Calculated properties

- Ca4Nb2O9 (space group P21/c), N on O's site, site 4e at 0.48 0.21 0.22, in the growth that favours it most: r2SCAN with HSE06 band edges (remark: further charges may be stable) formation energy with Fermi level at valence band top (charge +3) -3.46 eV, formation energy with Fermi level at valence band top (charge +2) -2.04 eV, formation energy with Fermi level at valence band top (charge +1) 0.10 eV, formation energy with Fermi level at valence band top (charge 0) 2.36 eV, formation energy with Fermi level at valence band top (charge -1) 4.43 eV
- BaZr4(PO4)6 (space group R-3), (01-12) surface, ending in P over O, from the bulk band edges: r²SCAN ionization potential 7.34 eV
- GaSeBr (space group Pmn21): r2SCAN+rVV10 exfoliation energy 14.7 meV/Å², exfoliation energy 52 meV/atom, layer ionisation energy 7.04 eV, layer electron affinity 4.16 eV, layer thickness between outermost nuclei 5.72 Å
- HfO2 (space group Pca21), C on O's site, site 4a at 0.23 0.96 0.75: HSE06 zero phonon line (electron capture at charge -1) 3.05 eV, relaxation energy (electron capture at charge -1) 1.09 eV, mean phonon energy (electron capture at charge -1) 55 meV, lower bound on the Huang Rhys factor (electron capture at charge -1) 19.6, classical barrier to nonradiative capture (electron capture at charge -1) 0.88 eV, emission peak if radiative (electron capture at charge -1) 1.96 eV
- A-site-ordered perovskite V4Pd3CaO12 (100), top layer 2 O, then 2 O and 4 V and, on the other side, top layer CaPd3O4, then 2 O: r²SCAN mean surface energy 1.16 J/m², mean tensile surface stress averaged over directions 0.9 N/m
- Bi6HfO16P2 (space group C2), F-on-O substitution, on the 2b lattice site at 0, 0.76, 0.5: r2SCAN with HSE06 band edges unpaired electrons (charge +1) 0.00, unpaired electrons (charge 0) 1, unpaired electrons (charge -1) 0.00
- ZnBaAsF (space group P4/nmm), C-on-As substitution: r2SCAN with HSE06 band edges (remark: further charges may be stable) transition level above valence band (0/-1) 0.47 eV, transition level below conduction band (0/-1) 0.53 eV
- Ti0.75Sc0.25Au4 (space group I4/m), random solid solution: r²SCAN mixing energy -5.4 meV/atom, interaction parameter -0.145 eV per shared site, net spin moment 0.00 μB/atom, density 16.2 g/cm³, volume above Vegard's law -0.3 %